First-principles data

r²SCAN predicts that KHfS2F (space group P21/m) has a cohesive energy with spin-orbit coupling of 5.12 eV/atom.